Simulation summary

With PBE, we obtain for WMoGe2Si2 (Cm) (-3% biaxial strain in the (010) plane) a N(E) within ~0.4 eV of EF of 0.177 states/eV per atom, an energy relative to the unstrained structure of 37.53 meV per atom and a mean in-plane stress (negative in compression) of -14.46 GPa.
With optB88-vdW, we obtain for Mo3ReS8 (Pmm2) a N(E) within ~0.4 eV of EF of 0.257 states/eV per atom.